First-principles data

Al1 C2 Ti1 (#123); PET-OMAD-S (machine-learned potential); elastic constant C44 45.49 GPa; Poisson's ratio (Hill average) 0.353; longitudinal speed of sound in a polycrystal 9.362 km/s; transverse speed of sound in a polycrystal 4.462 km/s; elastic Debye temperature 697.6 K
Au2 P1 Se4 (#121); MS1; density of states within about 0.2 eV of the Fermi level 0.695 states/eV per atom